First-principles data

## NiAuZn$_{10}$ (Imm2, #44)
r2SCAN results
density: 9.119 g/cm³
nearest-neighbor distance averaged over all atoms: 2.591 Å
a: 8.216 Å
b-axis length: 8.575 Å
cell parameter along the c axis: 4.702 Å
average distance from the Au site to its 12 nearest neighbors: 2.738 Å